DD-RSH-CAM predicts that carbon replacing aluminum (C$_{Al}$) in α-Al$_2$O$_3$ (remark: this charge state isn't settled) has a distance from the C atom to its nearest neighbour, O (charge -1) of 1.46 Å and a displacement of the C atom from the lattice site (charge -1) of 1.44 Å.
hybrid DFT (HSE06) predicts that interstitial C in wurtzite BeO (space group P63mc) has a distance from the C atom to its nearest neighbour, O (charge +4) of 1.26 Å, a distance from the C atom to its nearest neighbour, O (charge +2) of 1.24 Å, a distance from the C atom to its nearest neighbour, O (charge +1) of 1.19 Å, a distance from the C atom to its nearest neighbour, O (charge -1) of 1.35 Å and a distance from the C atom to its nearest neighbour, O (charge -2) of 1.39 Å.